At the DFT-PBEsol level, corundum-type O3Ti2 (space group R-3c) shows a N(E) within ~0.4 eV of E_F of 0.588 states/eV per atom. At the DFT-PBEsol level, Au4ScSr2YZn4 (space group C2/m) shows a formation energy per atom of -0.61 eV per atom. According to PET-OMat-S (machine-learned potential), Ga on the Pd site (GaPd) in CsCl-type InPd (site fraction 1/16) has a substitution energy of 1.45 eV. At the r²SCAN+D3(BJ)-ATM level, a nanosheet of CdPSSe2 (space group C2/m) (1-layer-thick film) shows an ionization potential (IP) of 6.03 eV. According to vdW-DF-C09, Sn substituting for Hf in HfO2 (space group Pca21) (1 in 8) has a calculated maximum gap around the Fermi energy of 3.761 eV and a calculated energy gap between occupied and unoccupied states of 3.761 eV. As measured, undoped HfO2 (phase not stated) has a band gap of 5.5 eV (bulk). At the DFT-r2SCAN level, neutral antisite Au on the Pd sublattice (AuPd) in palladium gold oxide (PdAuO2) (space group P6_3/mmc) (simulation box of 32 atoms) shows a mean radial shift ⟨Δr⟩ of the defect's first neighbours (negative if inward) of 0.147 Å and a maximum atomic displacement in the host lattice of 0.162 Å. At the MS-B86bl level, a neutral Sc vacancy in Sc2MoAl3 (space group R-3m) (24-atom cell, from the pure elements) (remark: doubtful: it includes the strain energy of another functional's geometry) shows a defect formation energy of 3.22 eV. At the DFT-HSE06 level, neutral antisite Pt on the S sublattice (PtS) (site 5 of 5) in Pt2S7Sn2Te (space group Cm) (simulation box of 24 atoms) shows a mean radial shift ⟨Δr⟩ of the defect's first neighbours (negative if inward) of -0.009 Å and a maximum atomic displacement in the host lattice of 0.117 Å.